Computed values

Pb<sub>2</sub>ZrTiO<sub>6</sub> in I4mm; r²SCANh (remark: doubtful: it includes the strain energy of another functional's geometry); E<sub>mix</sub> (ref. PbTiO<sub>3</sub> and PbZrO<sub>3</sub>, both P4mm): 4.715 meV atom⁻¹